DFT results

Ca6AgZn5 (space group Cmmm)
functional: DFT (r2SCAN)
unscreened plasma energy of free electrons: 5.17 eV
least unscreened plasma energy over polarisations: 4.82 eV
lowest plasmon: 11.42 eV
plasmonic quality −ε1/ε2 at 633 nm: 0.58
sunlight absorbed by an opaque piece: 29 %
daylight through a 10 nm film: 46 %

hexagonal Mo$_3$Te$_3$Tl (space group #176)
functional: r2SCAN+rVV10
unscreened plasma energy of free electrons: 1.53 eV
least unscreened plasma energy over polarisations: 0.22 eV
lowest plasmon: 0.59 eV
interband onset: 0.84 eV
width of clear window above plasmon: 0.25 eV
sunlight absorbed by an opaque piece: 56 %

monoclinic Cu$_2$Se (space group #12)
functional: r2SCAN+rVV10
unscreened plasma energy of free electrons: 2.27 eV
least unscreened plasma energy over polarisations: 1.53 eV
lowest plasmon: 16.76 eV
sunlight absorbed by an opaque piece: 61 %
daylight through a 10 nm film: 36 %
width of hyperbolic range: 0.10 eV

orthorhombic AuPt$_2$Sc$_5$ (space group #55)
functional: DFT (r2SCAN)
unscreened plasma energy of free electrons: 2.24 eV
least unscreened plasma energy over polarisations: 1.86 eV
lowest plasmon: 12.53 eV
plasmonic quality −ε1/ε2 at 633 nm: 0.23
sunlight absorbed by an opaque piece: 46 %
daylight through a 10 nm film: 37 %

tetragonal Ru$_2$Si$_2$Sm (space group #139)
functional: DFT (r2SCAN)
unscreened plasma energy of free electrons: 4.75 eV
least unscreened plasma energy over polarisations: 4.12 eV
lowest plasmon: 18.06 eV
sunlight absorbed by an opaque piece: 48 %
daylight through a 10 nm film: 30 %
width of hyperbolic range: 0.00 eV

orthorhombic Al$_2$PtZr (space group #63)
functional: DFT (r2SCAN)
unscreened plasma energy of free electrons: 4.04 eV
least unscreened plasma energy over polarisations: 3.74 eV
lowest plasmon: 16.94 eV
sunlight absorbed by an opaque piece: 45 %
daylight through a 10 nm film: 21 %
width of hyperbolic range: 0.00 eV

tetragonal Rh$_2$TaZn (space group #139)
functional: DFT (r2SCAN)
unscreened plasma energy of free electrons: 4.26 eV
least unscreened plasma energy over polarisations: 2.27 eV
lowest plasmon: 15.93 eV
sunlight absorbed by an opaque piece: 48 %
daylight through a 10 nm film: 28 %
width of hyperbolic range: 0.15 eV

rhombohedral Ga$_4$Ir$_2$PdSr (space group #166)
functional: DFT (r2SCAN)
unscreened plasma energy of free electrons: 4.66 eV
least unscreened plasma energy over polarisations: 1.97 eV
lowest plasmon: 14.53 eV
plasmonic quality −ε1/ε2 at 633 nm: 0.48
sunlight absorbed by an opaque piece: 41 %
daylight through a 10 nm film: 32 %

orthorhombic Ga$_7$Ni$_2$Sc$_3$ (space group #65)
functional: DFT (r2SCAN)
unscreened plasma energy of free electrons: 4.26 eV
least unscreened plasma energy over polarisations: 2.81 eV
lowest plasmon: 14.51 eV
plasmonic quality −ε1/ε2 at 633 nm: 0.13
sunlight absorbed by an opaque piece: 41 %
daylight through a 10 nm film: 27 %

trigonal LaO$_6$RuSc (space group #149)
functional: DFT (r2SCAN)
unscreened plasma energy of free electrons: 0.99 eV
least unscreened plasma energy over polarisations: 0.73 eV
lowest plasmon: 0.86 eV
width of clear window above plasmon: 0.53 eV
sunlight absorbed by an opaque piece: 75 %
daylight through a 10 nm film: 57 %

monoclinic C$_3$N$_2$OTi$_6$ (space group #12)
functional: DFT (r2SCAN)
unscreened plasma energy of free electrons: 4.72 eV
least unscreened plasma energy over polarisations: 4.07 eV
lowest plasmon: 12.14 eV
sunlight absorbed by an opaque piece: 44 %
daylight through a 10 nm film: 53 %
width of hyperbolic range: 0.00 eV

cubic GaMnRhZn (space group #216)
functional: DFT (r2SCAN)
unscreened plasma energy of free electrons: 5.98 eV
lowest plasmon: 14.38 eV
sunlight absorbed by an opaque piece: 44 %
daylight through a 10 nm film: 37 %
mean interband ε2 from 800 to 2500 nm: 12